First-principles data

Within LDA on r2SCAN+rVV10 geometries, a short-circuited W(110)/Hf0.5Zr0.5O2(001)/W(110) capacitor with a polar Pca2_1 film (8 cation planes thick, ordered alloy, epitaxially strained bcc W, ideally abrupt interfaces, single polar domain, polarization with cubic fluorite as zero, directed toward the top, extra O atom between bottom-counted cation planes 6 and 7, one per 79 Å², neutral) (remark: not checked against measurements; the added atom left the layer that it was put in) is found to have an added-O formation energy with O2 at 0 K as reference, no corrections of -2.85 eV.